Calculated properties

Q: What does r2SCAN give for rhombohedral Sc₂Ni₁₅Ir₂ (R3̄m, no. 166)?
A: The on-site magnetic moment m_Sc is -0.13 μ_B and the on-site magnetic moment m_Ir is 0.54 μ_B.

Task: estimate the r2SCAN result for cubic Cr₄Al₁₃Si₄ (F4̄3m, no. 216).
Answer: on-site magnetic moment m_Cr 0.55 μ_B

Q: What does r²SCAN+rVV10 give for monoclinic C₁₃H₉CoN₅O₅ (C2/c, no. 15)?
A: The on-site magnetic moment m_Co is 2.55 μ_B.

Q: What does r2SCAN give for rhombohedral Ce₃Pt₄ (R3̄, no. 148)?
A: The on-site magnetic moment m_Ce is 0.86 μ_B.

Task: estimate the r2SCAN result for kagome FeSn (P6/mmm, no. 191).
Answer: on-site magnetic moment m_Fe 2.60 μ_B
As measured, FeSn (P6/mmm) has an ordered moment of 1.5 μB (B35, for Fe, 77 K).

Q: What does r²SCAN+rVV10 give for Na3TcCl8 (C222)?
A: The on-site magnetic moment m_Tc is 1.88 μ_B.

Q: What does r2SCAN give for cubic Ni₆GaGe (Fm3̄m, no. 225)?
A: The on-site magnetic moment m_Ni is 0.26 μ_B.

Q: What does r²SCAN+rVV10 give for RbCdPuBr6 (P-31c)?
A: The on-site magnetic moment m_Pu is 4.80 μ_B.

Q: What does r2SCAN give for hexagonal U₃MnSb₅ (P6₃/mcm, no. 193)?
A: The on-site magnetic moment m_U is 2.53 μ_B and the on-site magnetic moment m_Mn is 4.09 μ_B.

Q: What does r2SCAN give for BaCuCrSe3 (Cmcm)?
A: The on-site magnetic moment m_Cu is -0.03 μ_B and the on-site magnetic moment m_Cr is 3.11 μ_B.

Q: What does r2SCAN give for TiCo4Pt (F-43m)?
A: The on-site magnetic moment m_Ti is -0.75 μ_B, the on-site magnetic moment m_Co is 1.90 μ_B and the on-site magnetic moment m_Pt is 0.24 μ_B.

Task: estimate the r²SCAN+U result for monoclinic TlMnCrO₆ (C2, no. 5).
Answer: on-site magnetic moment m_Mn 2.58 μ_B and on-site magnetic moment m_Cr 1.20 μ_B

Q: What does r²SCAN+U give for triclinic Ca₂NiTe₄O₁₀Cl₂ (P1̄, no. 2)?
A: The on-site magnetic moment m_Ni is 1.67 μ_B and the on-site magnetic moment m_Cl is 0.04 μ_B.

Task: estimate the r2SCAN result for hexagonal CaAuSi (P6₃/mmc, no. 194).
Answer: on-site magnetic moment m_Ca 0.03 μ_B, on-site magnetic moment m_Au 0.05 μ_B and on-site magnetic moment m_Si 0.09 μ_B

Task: estimate the r2SCAN result for monoclinic MnNi₂PdPt (P2₁/m, no. 11).
Answer: on-site magnetic moment m_Mn 3.88 μ_B, on-site magnetic moment m_Pd 0.25 μ_B and on-site magnetic moment m_Pt 0.32 μ_B

Task: estimate the r2SCAN result for orthorhombic NbMnGe (Pnma, no. 62).
Answer: on-site magnetic moment m_Nb -0.33 μ_B, on-site magnetic moment m_Mn 2.79 μ_B and on-site magnetic moment m_Ge -0.05 μ_B